Calculated properties

Rh2SrP2 [I4/mmm] by GGA-PBEsol => density of states within about 0.2 eV of the Fermi level 0.619 states/eV per atom
MgLa [Pm-3m], at the lattice parameters of LaZn by MS2 => density of states within about 0.2 eV of the Fermi level 0.857 states/eV per atom, mean Fermi velocity 4.627 10⁵ m/s
WGeSi [I4mm], +1% equibiaxial strain in (001) by GGA-PBE => density of states within about 0.2 eV of the Fermi level 0.167 states/eV per atom, mean Fermi velocity 4.652 10⁵ m/s, energy relative to the unstrained cell 3.894 meV/atom, mean in-plane stress, positive in tension 4.213 GPa
Fe2BiScO6 [R3], FM by LAK => density of states within about 0.2 eV of the Fermi level 0.569 states/eV per atom, spin polarisation near the Fermi level -28.45 %, largest spin moment on one atom 3.936 μB
MoRu3 [Pmmm] by GGA-PBE => density of states within about 0.2 eV of the Fermi level 0.962 states/eV per atom
WCdMg2Te6 [Imm2] by TPSS (remark: doubtful) => density of states within about 0.2 eV of the Fermi level 0.165 states/eV per atom
LaIrGe3 [I4mm], at 6 GPa by LDA => density of states within about 0.2 eV of the Fermi level 0.302 states/eV per atom
W2Hf2N5 [C2/m], +4.5% equibiaxial strain in (001) by SCAN => density of states within about 0.2 eV of the Fermi level 0.236 states/eV per atom